Computed values

Formula	Space group	Case	Functional	Remark	Result
Ge on Ga's site with added H near the interface of SiO2 on the polar faces of GaN	-	3.2 Å into the GaN from its (0001) gallium-face interface with SiO2 (interface 1)	DFT-r2SCAN	one site in one model; the same calculation in HSE06 missed its lab check	E(+2/+1) − EV, with EV of GaN 1.75 eV
hexagonal Co	P6_3/mmc, No. 194	P in an interstitial position (P_i), ferromagnetic, PH3 and H2 partial pressures of 1 bar each, assuming no compound formation	PBEsol on rescaled RPBE geometries	not checked against measurements	log₁₀ ceq (dissolved P atoms per host atom, T = 100 °C) -23.4; log₁₀ ceq (dissolved P atoms per host atom, T = 400 °C) -12.4; log₁₀ ceq (dissolved P atoms per host atom, T = 800 °C) -7.2
Si dangling bond (backed by three Si) with added F near the interface of SiO2 on Si0.75Ge0.25(001) strained to Si	-	at a depth of 0.8 Å in the Si0.75Ge0.25 from interface 2	HISS	one site in one model; the site was built around H, so may be tight; a lower structure may be missing; not checked against measurements	passivation reaction energy relative to F2 molecules, with the Fermi level at Si0.75Ge0.25 midgap (negative if exothermic) -4.97 eV; energy of passivation by HF with release of 1/2 H2 (exothermic if negative), Fermi level at mid-gap of Si0.75Ge0.25 -1.93 eV
Si(110) covered with hydrogen except at the reacting site	-	band of the antisymmetric Si-H stretch of SiH3 bonded to Si (one mode per cell) at the reacting site after the step Si2H6(g) → SiH3* + SiH3* (at two bonded surface atoms (bare Si and bare Ge)), cell area 1.3 nm²	DFT-PBEsol	the product may have lower forms	⟨d⟩ of the stretching bonds 1.502 Å
α-Al2O3	R-3c, No. 167	complex formed by a substitutional C impurity at the Al site and a substitutional Zn impurity at the Al site (CAl–ZnAl), charge -1, spin 1/2, about C1 symmetry, nucleus: Al with 6 O at 1.76 to 2.22 Å, 3.21 Å from the atom with the most spin	r²SCAN on HSE06 geometries	the isotropic part lacks core polarization	a_iso(²⁷Al) 13.6 MHz; ²⁷Al dipolar hyperfine coupling b (A∥ = a_iso + 2b) 1.32 MHz
a-InGaZnO (In:Ga:Zn = 10:1:1)	-	O atom (neighbours Ga at 1.88 Å (which has 4 O), Zn at 1.97 Å (4 O), In at 2.22 Å (5 O), In at 2.33 Å (5 O); 2.85 Å from the defect) at interstitial H (charge -1; as H on metal; nearest metals In at 1.8 Å, Zn at 2.7 Å, In at 2.9 Å, In at 3.3 Å and Ga at 3.3 Å)	DFT-r2SCAN	not checked against measurements; a learned potential made the glass; the structure isn't a minimum in HSE06; usually not the lowest form at this charge; without the cell's charged background, about 0.2 eV higher per unit of positive charge; with the core hole its sign may differ	initial-state ΔBE(O 1s) vs. the O mean in the defect-free film 0.45 eV; initial-state O 1s core-level binding energy shift relative to the same atom in the defect-free structure -0.54 eV
reaction of SiH2I2 with HBr to form SiHBrI2 and H2 in the gas phase	-	-	r²SCAN-D4//ωB97X-D3(BJ)	the same calculation in ωB97M-V missed its lab check on activation energies	ΔH‡ (298 K, singlet path, vs. separated reactants) 130.5 kJ mol⁻¹
Ge vacancy near the Al2O3/Ge(001) interface	-	in Ge, 3.3 Å from interface 1 (upper Ge(001) face in contact with Al2O3), site coordinated by 4 Ge	DFT-HSE06	one site in one model; one charge is only metastable; includes a wider rearrangement of the stack; its rebonding leaves an atom further out short of a bond; not converged with the cell's size; this method missed its lab check	Et − Ev (+1/0), Ge -0.34 eV; depth of the (+1/0) transition level below the Ge conduction band edge 1.00 eV; E(+1/0) − EV, with EV of amorphous Al2O3 1.94 eV; CTL (+1/0) depth below the a-Al2O3 CBM 3.49 eV